Calculated properties

When holes in the valence band of tetragonal In₂MoO₆ (space group No. 136) is calculated with HSE06+SOC, the highest power factor over relaxation time (300 K) is 5.2 ×10¹⁰ W/(m K² s), the highest power factor over relaxation time (600 K) is 14 ×10¹⁰ W/(m K² s) and the highest power factor over relaxation time (900 K) is 23 ×10¹⁰ W/(m K² s).
When electrons in LiTaO3 (space group P-1) is calculated with HSE06+SOC, the highest power factor over relaxation time (300 K) is 21 ×10¹⁰ W/(m K² s), the highest power factor over relaxation time (600 K) is 25 ×10¹⁰ W/(m K² s) and the highest power factor over relaxation time (900 K) is 24 ×10¹⁰ W/(m K² s).
We ran r2SCAN+SOC on holes in NaAu(SO4)2 (space group P21/c) (remark: The holes are so heavy that they may hop rather than move in bands, which the calculation assumes) and found that its highest power factor over relaxation time (300 K) is 6.9 ×10¹⁰ W/(m K² s), its highest power factor over relaxation time (600 K) is 7.6 ×10¹⁰ W/(m K² s) and its highest power factor over relaxation time (900 K) is 8.0 ×10¹⁰ W/(m K² s).
We ran HSE06+SOC on mobile electrons in tetragonal KAlF₄ (potassium tetrafluoroaluminate) (space group No. 123) and found that its highest power factor over relaxation time (300 K) is 3.1 ×10¹⁰ W/(m K² s), its highest power factor over relaxation time (600 K) is 8.7 ×10¹⁰ W/(m K² s) and its highest power factor over relaxation time (900 K) is 16 ×10¹⁰ W/(m K² s).